First-principles data

Within GGA-PBEsol, trigonal HfZr2GeC4 (P3m1, #156) is found to have an electron effective mass of 0.51 electron masses.
Within HSE, monoclinic SnSi2Ge3 (Cm, #8) is found to have an electron effective mass of 0.20 electron masses.
Within GFN1-xTB (tight binding), tetragonal ordered Ge0.2Si0.8C (I-4m2, #119) is found to have an electron effective mass of 0.42 electron masses.
monoclinic Ba3Mg2CdO6 (C2, #5) was studied in rSCAN, where its electron effective mass equals 0.46 electron masses.
triclinic Ru3As2P10 (P1, #1) was studied in GGA-PBEsol, where its electron effective mass equals 0.44 electron masses.
tetragonal Cd2GeS4 (I-42m, #121) was studied in r²SCAN+rVV10, where its electron effective mass equals 0.24 electron masses.
Within GGA-PBEsol, Ga2AlBN4 (P-42m) is found to have an electron effective mass of 0.29 electron masses.
monoclinic TlInSe2O6F2 (Pm, #6) was studied in HSE, where its electron effective mass equals 0.59 electron masses.
Within mBJ, orthorhombic YSc2AlN4 (Pmmm, #47) is found to have an electron effective mass of 0.38 electron masses.
Within HSE, monoclinic Cu2CdSnSeS3 (Cm, #8) is found to have an electron effective mass of 0.14 electron masses.
trigonal BaAl2SnO6 (P-3m1, #164) was studied in rVV10, where its electron effective mass equals 0.39 electron masses.
tetragonal NaPtPS4 (I4/mcm, #140) was studied in HSE, where its electron effective mass equals 0.57 electron masses.